Simulation summary

| Crystal | Symmetry | Functional | Result |
|---|---|---|---|
| Hg3ZnS4 | I-42m | PBEsol | cell volume per atom 24 Å³/atom |
| CuAgSn8 | C222 | r2SCAN | lowest optical phonon frequency at Γ (imaginary shown as negative) 33.70 cm⁻¹ |